Relaxed structures from a DFT study of these cases:
- MoCl5 adsorbed on a full inhibitor layer of butanoic acid (bound by nPrCOOH → C4H7O2* + ½ H2; 5.6 per nm²) on bare TiN(100)
- the reaction MoCl5 → MoCl4* + Cl* at a full inhibitor layer of butanoic acid (bound by nPrCOOH → C4H7O2* + ½ H2; 5.6 per nm²) on bare TiN(100)
- the reaction [C4H7O2]* + MoCl5 → Cl* + [C4H7O2]MoCl4* at a full inhibitor layer of butanoic acid (bound by nPrCOOH → C4H7O2* + ½ H2; 5.6 per nm²) on bare TiN(100)
- MoCl5 adsorbed on a full inhibitor layer of butanoic acid (bound by nPrCOOH → C4H7O2* + ½ H2; 5.6 per nm²), less one molecule per cell, on bare TiN(100)
- the reaction MoCl5 → MoCl5* (between the inhibitors) at a full inhibitor layer of butanoic acid (bound by nPrCOOH → C4H7O2* + ½ H2; 5.6 per nm²), less one molecule per cell, on bare TiN(100)
- the reaction MoCl5 → MoCl4* + Cl* at a full inhibitor layer of butanoic acid (bound by nPrCOOH → C4H7O2* + ½ H2; 5.6 per nm²), less one molecule per cell, on bare TiN(100)
- the reaction [C4H7O2]* + MoCl5 → Cl* + [C4H7O2]MoCl4* at a full inhibitor layer of butanoic acid (bound by nPrCOOH → C4H7O2* + ½ H2; 5.6 per nm²), less one molecule per cell, on bare TiN(100)

They can include metastable forms and reference structures, such as a clean host or a free molecule. Learned potentials proposed many of the starting structures, and made any amorphous part.

A slab (C40Cl5H70MoN80O20Ti80, net moment 2.4 μB), relaxed in r2SCAN+rVV10 with the first 80 atoms held:
296
Lattice="13.3585 0 0 0 13.3585 0 0 0 30" pbc="T T F"
N 0 0 6
N 6.679 0 6
Ti 4.676 0.668 6
Ti 11.355 0.668 6
N 2.672 1.336 6
N 9.351 1.336 6
Ti 0.668 2.004 6
Ti 7.347 2.004 6
N 5.343 2.672 6
N 12.023 2.672 6
Ti 3.34 3.34 6
Ti 10.019 3.34 6
N 1.336 4.008 6
N 8.015 4.008 6
Ti 6.011 4.676 6
Ti 12.691 4.676 6
N 4.008 5.343 6
N 10.687 5.343 6
Ti 2.004 6.011 6
Ti 8.683 6.011 6
N 0 6.679 6
N 6.679 6.679 6
Ti 4.676 7.347 6
Ti 11.355 7.347 6
N 2.672 8.015 6
N 9.351 8.015 6
Ti 0.668 8.683 6
Ti 7.347 8.683 6
N 5.343 9.351 6
N 12.023 9.351 6
Ti 3.34 10.019 6
Ti 10.019 10.019 6
N 1.336 10.687 6
N 8.015 10.687 6
Ti 6.011 11.355 6
Ti 12.691 11.355 6
N 4.008 12.023 6
N 10.687 12.023 6
Ti 2.004 12.691 6
Ti 8.683 12.691 6
Ti 0 0 8.112
Ti 6.679 0 8.112
N 4.676 0.668 8.112
N 11.355 0.668 8.112
Ti 2.672 1.336 8.112
Ti 9.351 1.336 8.112
N 0.668 2.004 8.112
N 7.347 2.004 8.112
Ti 5.343 2.672 8.112
Ti 12.023 2.672 8.112
N 3.34 3.34 8.112
N 10.019 3.34 8.112
Ti 1.336 4.008 8.112
Ti 8.015 4.008 8.112
N 6.011 4.676 8.112
N 12.691 4.676 8.112
Ti 4.008 5.343 8.112
Ti 10.687 5.343 8.112
N 2.004 6.011 8.112
N 8.683 6.011 8.112
Ti 0 6.679 8.112
Ti 6.679 6.679 8.112
N 4.676 7.347 8.112
N 11.355 7.347 8.112
Ti 2.672 8.015 8.112
Ti 9.351 8.015 8.112
N 0.668 8.683 8.112
N 7.347 8.683 8.112
Ti 5.343 9.351 8.112
Ti 12.023 9.351 8.112
N 3.34 10.019 8.112
N 10.019 10.019 8.112
Ti 1.336 10.687 8.112
Ti 8.015 10.687 8.112
N 6.011 11.355 8.112
N 12.691 11.355 8.112
Ti 4.008 12.023 8.112
Ti 10.687 12.023 8.112
N 2.004 12.691 8.112
N 8.683 12.691 8.112
N 13.356 0.004 10.222
Ti 4.669 0.661 10.216
Ti 0.661 1.98 10.238
Ti 7.347 1.999 10.21
N 5.343 2.67 10.244
Ti 3.333 3.342 10.226
Ti 10.021 3.332 10.219
Ti 6.015 4.672 10.233
Ti 12.703 4.681 10.222
Ti 2.007 6.024 10.218
Ti 8.682 6.001 10.229
Ti 4.683 7.336 10.226
Ti 11.345 7.348 10.22
N 2.673 8.021 10.249
Ti 0.662 8.699 10.228
Ti 7.35 8.678 10.225
Ti 3.334 10.028 10.209
Ti 10.02 10.015 10.239
Ti 6.009 11.346 10.211
Ti 12.694 11.386 10.242
Ti 8.696 12.687 10.213
N 6.681 13.351 10.247
Ti 11.401 0.654 10.251
N 2.671 1.338 10.28
N 9.367 1.328 10.25
N 12.026 2.673 10.264
N 1.337 4.009 10.254
N 8.017 4 10.266
N 4.009 5.34 10.266
N 10.691 5.341 10.252
N -0.001 6.69 10.257
N 6.683 6.673 10.258
N 9.347 8.013 10.265
N 5.341 9.345 10.25
N 12.021 9.358 10.259
N 1.332 10.698 10.264
N 8.016 10.684 10.257
N 3.99 12.028 10.256
N 10.688 12.02 10.25
Ti 1.953 12.716 10.255
N 10.022 3.333 12.234
N 3.337 10.027 12.223
N 4.692 0.634 12.252
Ti 9.333 1.32 12.346
N 0.671 2.033 12.286
N 7.338 1.976 12.276
Ti 5.371 2.678 12.342
N 3.344 3.343 12.254
N 12.722 4.703 12.281
N 8.696 5.972 12.297
N 1.999 6.053 12.284
N 4.689 7.316 12.289
N 11.329 7.338 12.288
N 0.693 8.713 12.296
N 7.331 8.702 12.287
N 10.003 9.999 12.344
N 5.971 11.338 12.276
N 12.694 11.348 12.292
N 1.93 12.749 12.332
N 8.695 12.696 12.267
N 11.418 0.661 12.381
Ti 2.675 1.348 12.416
Ti 12.029 2.678 12.381
Ti 1.334 4.041 12.37
Ti 8.034 3.971 12.402
N 6.018 4.663 12.364
Ti 3.998 5.338 12.394
Ti 10.689 5.354 12.359
Ti 0.008 6.706 12.369
Ti 6.686 6.651 12.374
Ti 2.67 8.033 12.356
Ti 9.332 8.019 12.396
Ti 5.333 9.342 12.356
Ti 12.012 9.332 12.371
Ti 1.333 10.717 12.379
Ti 7.999 10.689 12.372
Ti 4.027 12.006 12.362
Ti 10.685 12.023 12.372
Ti 6.677 13.344 12.356
Ti 13.334 0.012 13.011
O 9.209 1.559 14.311
O 5.265 2.477 14.344
O 11.817 3.106 14.338
O 1.599 4.224 14.329
O 3.731 11.893 14.33
O 6.761 13.008 14.349
O 3.281 1.454 14.372
O 8.279 3.591 14.427
O 3.652 5.114 14.45
O 10.903 5.144 14.376
O 7.006 6.809 14.365
O 13.261 7.064 14.401
O 9.011 7.812 14.406
O 3.006 8.156 14.35
O 12.195 9.041 14.352
O 5.022 9.139 14.364
O 1.73 10.891 14.424
O 7.703 10.972 14.376
O 10.534 11.948 14.38
O 12.714 12.263 14.677
C 4.353 1.82 14.926
C 11.5 4.175 14.932
C 4.096 8.473 14.915
C 7.129 11.943 14.939
Cl 0.552 1.146 14.986
C 8.823 2.575 14.957
C 2.624 4.603 14.979
C 8.025 7.253 14.973
C 12.804 8.102 14.955
C 2.678 11.529 14.954
C 11.581 11.936 15.099
H 12.975 4.484 16.346
H 3.783 7.014 16.346
C 4.303 7.969 16.308
H 10.138 9.909 16.252
H 2.593 13.07 16.301
H 4.434 0.342 16.37
H 6.66 1.26 16.397
H 10.832 1.307 16.4
C 4.553 1.425 16.36
C 9.082 2.546 16.44
C 11.897 4.279 16.374
H 7.865 4.955 16.398
H 5.369 7.783 16.448
C 12.973 8.315 16.429
C 6.838 11.869 16.412
C 2.637 11.98 16.385
C 2.513 4.384 16.465
C 8.044 7.088 16.469
H 13.345 9.336 16.521
H 6.171 9.854 16.546
C 11.484 11.544 16.543
H 9.342 0.422 16.555
H 2.085 3.381 16.576
H 6.349 5.776 16.564
H 5.849 12.308 16.56
H 9.609 3.464 16.698
H 1.508 7.376 16.734
H 6.093 2.853 16.813
H 11.826 3.284 16.819
H 1.717 5.055 16.805
H 11.397 6.319 16.796
H 9.077 7.169 16.812
H 7.879 10.043 16.794
H 12.383 10.983 16.78
H 9.375 11.394 16.753
H 3.616 11.745 16.815
C 9.858 1.322 16.903
H 3.708 1.807 16.945
C 7.383 5.786 16.916
H 7.51 7.945 16.896
H 11.966 8.344 16.863
C 10.247 10.765 16.927
H 7.534 12.557 16.911
C 5.89 1.789 16.963
H 8.126 2.631 16.957
H 4.556 3.945 16.952
H 10.082 5.222 17.028
C 6.915 10.489 17.03
H 0.143 6.342 17.066
H 1.253 10.492 17.071
H 0.639 12.136 17.06
H 11.566 12.473 17.123
C 11.157 5.329 17.185
C 0.512 7.36 17.185
C 3.74 4.551 17.341
H 4.105 5.575 17.309
H 2.719 9.067 17.262
C 1.513 11.528 17.287
C 3.779 8.866 17.427
H 4.288 9.83 17.397
Cl 0.392 1.624 18.32
C 10.034 1.286 18.413
C 5.953 1.431 18.441
C 7.434 5.588 18.423
C 10.301 10.317 18.382
C 6.709 10.55 18.536
H 5.806 0.359 18.596
H 9.447 9.689 18.644
H 11.21 9.742 18.583
H 10.598 0.407 18.73
H 6.949 4.652 18.712
C 11.471 5.22 18.67
C 0.565 7.726 18.662
H 10.579 2.161 18.775
C 3.421 4.178 18.783
H 8.463 5.553 18.791
H 3.451 7.26 18.846
C 3.991 8.206 18.782
H 0.999 8.719 18.812
H 5.724 10.951 18.793
C 1.892 11.674 18.754
H 9.071 1.262 18.928
H 6.915 1.699 18.881
H 3.096 3.139 18.868
H 12.547 5.234 18.858
H 5.049 7.992 18.946
H 5.175 1.949 19.006
H 6.925 6.399 18.95
H 6.794 9.565 18.998
H 2.72 11.011 19.019
H 7.455 11.198 19.003
H 2.22 12.694 18.969
H 11.094 4.281 19.081
H 12.919 7.74 19.092
H 10.31 11.172 19.062
H 2.606 4.794 19.175
H 11.02 6.035 19.24
H 1.156 7.013 19.238
H 4.285 4.316 19.435
H 1.052 11.441 19.412
H 3.647 8.842 19.599
Mo 0.365 1.269 20.559
Cl 12.312 12.883 20.997
Cl 2.572 1.31 21.151
Cl 12.721 3.071 21.474

A slab (C40H70N80O20Ti80), relaxed in r2SCAN+rVV10 with the first 80 atoms held:
290
Lattice="13.3585 0 0 0 13.3585 0 0 0 27.5" pbc="T T F"
N 0 0 6
N 6.679 0 6
Ti 4.676 0.668 6
Ti 11.355 0.668 6
N 2.672 1.336 6
N 9.351 1.336 6
Ti 0.668 2.004 6
Ti 7.347 2.004 6
N 5.343 2.672 6
N 12.023 2.672 6
Ti 3.34 3.34 6
Ti 10.019 3.34 6
N 1.336 4.008 6
N 8.015 4.008 6
Ti 6.011 4.676 6
Ti 12.691 4.676 6
N 4.008 5.343 6
N 10.687 5.343 6
Ti 2.004 6.011 6
Ti 8.683 6.011 6
N 0 6.679 6
N 6.679 6.679 6
Ti 4.676 7.347 6
Ti 11.355 7.347 6
N 2.672 8.015 6
N 9.351 8.015 6
Ti 0.668 8.683 6
Ti 7.347 8.683 6
N 5.343 9.351 6
N 12.023 9.351 6
Ti 3.34 10.019 6
Ti 10.019 10.019 6
N 1.336 10.687 6
N 8.015 10.687 6
Ti 6.011 11.355 6
Ti 12.691 11.355 6
N 4.008 12.023 6
N 10.687 12.023 6
Ti 2.004 12.691 6
Ti 8.683 12.691 6
Ti 0 0 8.112
Ti 6.679 0 8.112
N 4.676 0.668 8.112
N 11.355 0.668 8.112
Ti 2.672 1.336 8.112
Ti 9.351 1.336 8.112
N 0.668 2.004 8.112
N 7.347 2.004 8.112
Ti 5.343 2.672 8.112
Ti 12.023 2.672 8.112
N 3.34 3.34 8.112
N 10.019 3.34 8.112
Ti 1.336 4.008 8.112
Ti 8.015 4.008 8.112
N 6.011 4.676 8.112
N 12.691 4.676 8.112
Ti 4.008 5.343 8.112
Ti 10.687 5.343 8.112
N 2.004 6.011 8.112
N 8.683 6.011 8.112
Ti 0 6.679 8.112
Ti 6.679 6.679 8.112
N 4.676 7.347 8.112
N 11.355 7.347 8.112
Ti 2.672 8.015 8.112
Ti 9.351 8.015 8.112
N 0.668 8.683 8.112
N 7.347 8.683 8.112
Ti 5.343 9.351 8.112
Ti 12.023 9.351 8.112
N 3.34 10.019 8.112
N 10.019 10.019 8.112
Ti 1.336 10.687 8.112
Ti 8.015 10.687 8.112
N 6.011 11.355 8.112
N 12.691 11.355 8.112
Ti 4.008 12.023 8.112
Ti 10.687 12.023 8.112
N 2.004 12.691 8.112
N 8.683 12.691 8.112
Ti 4.67 0.664 10.224
Ti 11.362 0.675 10.216
N 9.35 1.335 10.237
Ti 0.673 2.006 10.238
Ti 7.339 1.998 10.213
N 5.342 2.67 10.248
Ti 3.338 3.342 10.221
Ti 10.02 3.344 10.216
Ti 6.013 4.672 10.241
Ti 12.7 4.687 10.224
Ti 2.006 6.018 10.229
Ti 8.684 6.005 10.235
Ti 4.684 7.335 10.229
Ti 11.348 7.349 10.229
Ti 0.67 8.692 10.228
Ti 7.351 8.677 10.228
Ti 3.334 10.021 10.21
Ti 10.016 10.011 10.233
Ti 6.005 11.346 10.218
Ti 12.693 11.356 10.229
N 4 12.024 10.25
N 10.688 12.021 10.246
Ti 1.993 12.702 10.231
Ti 8.686 12.684 10.211
N 6.677 13.351 10.25
N 13.356 0.006 10.266
N 2.671 1.339 10.267
N 12.028 2.679 10.253
N 1.337 4.011 10.255
N 8.014 4.002 10.264
N 4.009 5.341 10.266
N 10.69 5.344 10.258
N 0 6.69 10.262
N 6.684 6.673 10.262
N 2.676 8.016 10.252
N 9.348 8.011 10.265
N 5.343 9.344 10.252
N 12.022 9.353 10.254
N 1.334 10.694 10.263
N 8.014 10.683 10.252
N 10.022 3.336 12.246
N 3.334 10.024 12.239
N 4.685 0.632 12.28
N 11.341 0.702 12.275
Ti 9.347 1.327 12.325
N 7.323 1.978 12.276
Ti 5.353 2.669 12.346
N 3.34 3.342 12.252
N 12.722 4.704 12.285
N 8.7 5.973 12.305
N 1.998 6.05 12.301
N 4.692 7.316 12.294
N 11.332 7.337 12.3
N 0.698 8.708 12.3
N 7.335 8.701 12.292
N 5.979 11.334 12.287
N 12.7 11.339 12.291
Ti 10.676 12.025 12.339
N 1.983 12.722 12.304
N 8.699 12.697 12.276
Ti 13.338 0.02 12.394
Ti 2.677 1.349 12.389
N 0.67 2.011 12.371
Ti 12.024 2.682 12.361
Ti 1.334 4.029 12.365
Ti 8.02 3.974 12.386
N 6.016 4.661 12.376
Ti 4.001 5.336 12.386
Ti 10.693 5.336 12.368
Ti 0.006 6.715 12.377
Ti 6.688 6.655 12.379
Ti 2.681 8.029 12.357
Ti 9.341 8.014 12.39
Ti 5.342 9.354 12.355
Ti 12.013 9.354 12.362
N 10.012 10.016 12.359
Ti 1.342 10.699 12.376
Ti 8.017 10.687 12.358
Ti 3.994 12.012 12.359
Ti 6.674 13.333 12.358
O 9.217 1.573 14.315
O 5.139 2.439 14.343
O 10.928 12.173 14.331
O 3.12 1.46 14.429
O 11.935 3.029 14.37
O 8.257 3.596 14.422
O 1.614 4.192 14.363
O 10.953 5.048 14.396
O 7.028 6.806 14.387
O 13.258 7.113 14.429
O 9.037 7.809 14.416
O 3.042 8.149 14.369
O 12.211 9.103 14.36
O 5.053 9.153 14.375
O 7.817 10.984 14.363
O 3.68 11.869 14.355
O 6.793 12.985 14.382
O 12.945 13.167 14.398
O 3.66 5.119 14.451
O 1.65 10.917 14.485
C 4.232 1.794 14.939
C 8.826 2.595 14.945
C 11.596 4.106 14.942
C 4.143 8.457 14.914
C 7.253 11.948 14.948
C 11.978 12.541 14.927
C 2.641 4.602 14.986
C 8.059 7.241 14.981
C 12.823 8.171 14.963
C 2.642 11.505 14.994
H 5.421 7.484 16.241
H 4.434 0.279 16.333
H 6.632 1.208 16.264
H 10.874 1.405 16.326
H 13.11 4.47 16.304
H 7.962 4.922 16.318
C 4.413 7.903 16.28
H 10.794 10.47 16.305
H 13.024 11.486 16.308
C 4.522 1.364 16.351
C 9.109 2.601 16.428
C 12.035 4.264 16.372
H 3.711 7.088 16.432
C 13.03 8.409 16.437
C 7.105 11.862 16.445
C 12.136 12.12 16.355
H 2.478 12.998 16.405
C 2.565 4.421 16.486
C 8.111 7.046 16.478
H 13.307 9.459 16.531
C 2.692 11.925 16.451
H 9.419 0.495 16.586
H 2.088 3.448 16.645
H 6.447 5.695 16.614
H 1.643 7.621 16.569
H 6.858 9.758 16.63
H 6.093 2.796 16.721
H 9.614 3.539 16.659
H 11.556 6.318 16.697
H 8.517 10.272 16.717
H 3.747 11.846 16.725
H 6.061 12.1 16.676
H 1.836 5.158 16.84
H 9.151 7.143 16.796
C 9.933 1.411 16.884
C 5.895 1.733 16.876
H 11.959 3.29 16.861
H 4.591 3.858 16.887
C 7.499 5.715 16.905
H 0.387 6.472 16.946
H 7.567 7.878 16.938
H 12.046 8.326 16.917
C 10.984 11.333 16.95
H 10.071 11.931 16.925
H 7.69 12.681 16.881
H 3.716 1.718 17.003
H 8.159 2.658 16.961
H 10.243 5.246 17.032
C 7.509 10.53 17.046
H 12.416 12.991 16.957
C 0.693 7.508 17.099
C 11.322 5.355 17.15
H 4.272 5.527 17.19
H 4.873 9.792 17.217
C 3.843 4.534 17.293
H 1.688 10.233 17.335
C 4.297 8.889 17.434
H 3.256 9.194 17.528
C 1.855 11.288 17.548
H 0.876 11.751 17.601
C 6.042 1.369 18.347
C 10.196 1.413 18.381
C 7.641 5.437 18.394
H 12.197 10.301 18.433
C 11.275 10.885 18.377
H 5.859 0.303 18.514
C 11.679 5.335 18.629
C 0.86 7.786 18.587
C 7.431 10.559 18.565
H 10.817 0.565 18.675
H 7.043 1.593 18.723
H 10.714 2.324 18.693
H 7.195 4.474 18.655
H 8.689 5.409 18.703
H 5.816 7.985 18.684
C 4.76 8.259 18.739
C 3.591 4.242 18.766
H 12.761 5.372 18.781
H 1.248 8.789 18.774
H 10.467 10.265 18.771
H 3.195 3.233 18.912
H 6.416 10.782 18.909
H 3.511 11.002 18.935
C 2.525 11.472 18.906
H 9.267 1.356 18.954
H 5.328 1.923 18.962
H 7.144 6.202 18.997
H 1.553 7.077 19.047
H 4.194 7.348 18.953
H 7.725 9.604 19.005
H 8.091 11.331 18.973
H 11.392 11.739 19.05
H 11.316 4.422 19.106
H 13.265 7.704 19.113
H 2.663 12.535 19.123
H 2.857 4.938 19.182
H 11.239 6.181 19.161
H 4.506 4.332 19.355
H 4.634 8.936 19.586
H 1.923 11.046 19.711

A slab (C36Cl5H63MoN80O18Ti80, net moment 1.9 μB), relaxed in r2SCAN+rVV10 with the first 80 atoms held:
283
Lattice="13.3585 0 0 0 13.3585 0 0 0 30" pbc="T T F"
N 0 0 6
N 6.679 0 6
Ti 4.676 0.668 6
Ti 11.355 0.668 6
N 2.672 1.336 6
N 9.351 1.336 6
Ti 0.668 2.004 6
Ti 7.347 2.004 6
N 5.343 2.672 6
N 12.023 2.672 6
Ti 3.34 3.34 6
Ti 10.019 3.34 6
N 1.336 4.008 6
N 8.015 4.008 6
Ti 6.011 4.676 6
Ti 12.691 4.676 6
N 4.008 5.343 6
N 10.687 5.343 6
Ti 2.004 6.011 6
Ti 8.683 6.011 6
N 0 6.679 6
N 6.679 6.679 6
Ti 4.676 7.347 6
Ti 11.355 7.347 6
N 2.672 8.015 6
N 9.351 8.015 6
Ti 0.668 8.683 6
Ti 7.347 8.683 6
N 5.343 9.351 6
N 12.023 9.351 6
Ti 3.34 10.019 6
Ti 10.019 10.019 6
N 1.336 10.687 6
N 8.015 10.687 6
Ti 6.011 11.355 6
Ti 12.691 11.355 6
N 4.008 12.023 6
N 10.687 12.023 6
Ti 2.004 12.691 6
Ti 8.683 12.691 6
Ti 0 0 8.112
Ti 6.679 0 8.112
N 4.676 0.668 8.112
N 11.355 0.668 8.112
Ti 2.672 1.336 8.112
Ti 9.351 1.336 8.112
N 0.668 2.004 8.112
N 7.347 2.004 8.112
Ti 5.343 2.672 8.112
Ti 12.023 2.672 8.112
N 3.34 3.34 8.112
N 10.019 3.34 8.112
Ti 1.336 4.008 8.112
Ti 8.015 4.008 8.112
N 6.011 4.676 8.112
N 12.691 4.676 8.112
Ti 4.008 5.343 8.112
Ti 10.687 5.343 8.112
N 2.004 6.011 8.112
N 8.683 6.011 8.112
Ti 0 6.679 8.112
Ti 6.679 6.679 8.112
N 4.676 7.347 8.112
N 11.355 7.347 8.112
Ti 2.672 8.015 8.112
Ti 9.351 8.015 8.112
N 0.668 8.683 8.112
N 7.347 8.683 8.112
Ti 5.343 9.351 8.112
Ti 12.023 9.351 8.112
N 3.34 10.019 8.112
N 10.019 10.019 8.112
Ti 1.336 10.687 8.112
Ti 8.015 10.687 8.112
N 6.011 11.355 8.112
N 12.691 11.355 8.112
Ti 4.008 12.023 8.112
Ti 10.687 12.023 8.112
N 2.004 12.691 8.112
N 8.683 12.691 8.112
Ti 4.684 0.683 10.218
Ti 11.361 0.675 10.237
Ti 0.668 2.007 10.236
Ti 7.339 1.993 10.225
Ti 3.334 3.332 10.228
Ti 10.018 3.336 10.221
Ti 6.006 4.668 10.232
Ti 12.7 4.684 10.227
Ti 2.009 6.02 10.228
Ti 8.683 6.008 10.224
Ti 4.688 7.335 10.218
Ti 11.348 7.35 10.223
N 2.675 8.011 10.25
Ti 0.658 8.67 10.214
Ti 7.345 8.68 10.224
N 5.348 9.346 10.247
Ti 3.352 9.993 10.196
Ti 10.014 10.018 10.232
N 1.334 10.692 10.228
Ti 6.035 11.351 10.211
Ti 12.667 11.362 10.219
N 4.004 12.024 10.226
Ti 1.981 12.725 10.223
Ti 8.693 12.698 10.227
N 13.351 0.005 10.269
N 2.671 1.339 10.263
N 9.349 1.338 10.268
N 5.342 2.674 10.262
N 12.027 2.678 10.263
N 1.338 4.011 10.268
N 8.011 4.003 10.253
N 4.008 5.339 10.263
N 10.69 5.342 10.259
N -0.001 6.682 10.258
N 6.684 6.672 10.265
N 9.348 8.015 10.262
N 12.018 9.353 10.258
N 8.022 10.687 10.257
N 10.683 12.027 10.261
N 6.682 13.353 10.264
N 10.02 3.341 12.245
Ti 1.339 10.693 12.204
Ti 3.996 12.021 12.2
N 4.685 0.625 12.286
N 11.341 0.705 12.309
N 7.312 1.976 12.295
N 3.337 3.339 12.256
N 12.722 4.701 12.28
N 8.697 5.978 12.284
N 1.995 6.056 12.291
N 4.694 7.324 12.29
N 11.332 7.339 12.285
N 0.697 8.707 12.283
N 7.333 8.703 12.293
N 3.327 10.047 12.253
N 5.979 11.338 12.267
N 12.706 11.33 12.288
N 8.7 12.709 12.303
Ti 2.663 1.324 12.4
Ti 9.341 1.355 12.399
N 0.672 2.009 12.365
Ti 5.332 2.641 12.393
Ti 12.03 2.679 12.381
Ti 1.348 4.027 12.398
Ti 7.998 4.005 12.364
N 6.006 4.668 12.361
Ti 4.02 5.339 12.386
Ti 10.689 5.331 12.377
Ti 0.007 6.717 12.38
Ti 6.684 6.677 12.394
Ti 2.687 8.024 12.36
Ti 9.345 8.016 12.388
Ti 5.343 9.344 12.352
Ti 12.02 9.355 12.378
N 10.018 10.018 12.358
Ti 8.017 10.688 12.378
Ti 10.69 12.027 12.385
N 2.002 12.684 12.361
Ti 6.68 13.328 12.404
Ti 13.354 13.356 12.412
O 8.147 3.73 14.342
O 4.972 9.306 14.347
O 7.807 10.957 14.347
O 3.012 1.452 14.371
O 9.144 1.723 14.407
O 5.005 2.473 14.387
O 11.939 3.038 14.376
O 1.625 4.315 14.4
O 10.917 5.032 14.376
O 3.644 5.282 14.379
O 7.056 6.808 14.38
O 13.159 7.033 14.4
O 9.072 7.787 14.374
O 2.954 8.319 14.363
O 12.19 9.056 14.365
O 10.986 12.183 14.367
O 6.728 12.918 14.41
O 13.011 13.141 14.403
H 3.41 11.638 14.794
C 11.572 4.104 14.949
C 3.841 9.072 14.873
H 1.868 10.764 14.886
C 3.986 2.006 14.978
C 8.634 2.74 14.968
C 2.552 4.992 14.951
C 8.117 7.186 14.959
C 12.591 8.014 14.971
C 7.165 11.857 14.967
C 11.982 12.666 14.982
C 2.727 11.114 15.483
C 3.458 9.887 16.06
H 1.776 12.949 16.093
H 1.49 6.245 16.203
H 12.87 4.952 16.302
C 2.301 5.516 16.337
H 6.702 9.507 16.297
C 11.975 4.321 16.376
H 9.049 6.055 16.419
C 8.302 6.862 16.411
H 3.884 6.952 16.373
C 6.899 11.636 16.425
C 3.869 2.125 16.465
C 8.608 2.833 16.466
C 12.373 7.985 16.453
C 2.261 12.082 16.544
C 11.938 12.707 16.478
H 2.92 2.646 16.648
H 5.325 3.691 16.6
H 6.578 5.612 16.599
H 11.313 8.206 16.621
H 4.336 10.205 16.623
H 5.856 11.906 16.626
H 11.811 0.407 16.737
H 13.126 2.54 16.714
H 7.76 3.467 16.733
H 2.793 9.336 16.722
H 13.057 10.006 16.737
H 8.303 10.055 16.737
H 9.882 12.137 16.704
H 7.683 0.954 16.806
H 9.505 3.392 16.764
H 12.582 6.988 16.839
H 9.428 0.905 16.927
H 3.7 1.125 16.877
H 1.874 4.707 16.94
H 11.213 4.94 16.861
H 8.785 7.719 16.892
C 7.238 10.235 16.915
H 11.001 10.815 16.88
H 12.931 12.455 16.859
C 3.487 6.171 17.024
H 0.924 8.784 17.022
H 7.474 12.381 16.987
H 11.435 2.394 17.146
H 4.291 5.443 17.136
C 7.046 6.434 17.148
H 6.324 7.256 17.133
C 10.851 11.87 17.133
H 3.108 12.422 17.142
C 8.549 1.5 17.189
H 5.883 2.126 17.16
C 5.027 2.806 17.17
C 12.294 3.073 17.183
C 13.228 9.023 17.186
H 1.56 11.597 17.226
H 2.31 7.484 18.301
C 3.112 6.745 18.383
C 6.898 10.047 18.386
C 4.677 3.167 18.607
C 12.612 3.412 18.633
H 3.8 3.819 18.648
H 7.983 5.138 18.618
C 7.346 6.026 18.583
H 5.833 10.197 18.576
C 10.853 12.073 18.642
C 8.437 1.669 18.696
H 0.133 4.058 18.705
H 7.164 9.045 18.727
C 12.923 9.05 18.675
H 3.962 7.241 18.854
H 11.866 9.263 18.851
H 10.658 13.119 18.893
H 7.557 2.259 18.961
H 7.429 10.768 19.012
Cl 1.746 0.744 19.145
H 9.317 2.177 19.102
H 5.502 3.688 19.097
H 11.778 3.938 19.105
H 6.43 5.8 19.13
H 2.765 5.964 19.064
H 7.864 6.822 19.124
H 13.15 8.087 19.14
H 10.088 11.466 19.129
H 11.819 11.813 19.083
Cl 4.854 12.978 19.103
H 8.341 0.707 19.199
H 4.453 2.272 19.185
H 12.816 2.514 19.215
H 0.15 9.809 19.194
Cl 3.058 10.279 19.544
Mo 2.801 12.425 20.288
Cl 0.743 11.83 21.259
Cl 3.754 12.96 22.239
